DFT results

Calculations on a 4H-zinc(II) sulfide(112̄0) slab (No. 186) (d_slab = 5.7 Å) with PBEsol yield an E_surf of 0.5 J/m2.
Calculations on a fluorite-type nickel disilicide(111) slab (d_slab = 12.4 Å) with PET-OMat-S (machine-learned potential) yield an E_surf of 1.1 J/m2.
Calculations on the (110) surface of NbFeSb (F-43m) (8.4 Å film) with PBE (remark: doubtful) yield an E_surf of 1.9 J/m2.
Calculations on an ordered Cd₀.₅Zn₀.₅Te(112̄0) slab (No. 156) (d_slab = 11.0 Å) with LDA (remark: doubtful: it includes the strain energy of another functional's geometry) yield an E_surf of 0.3 J/m2.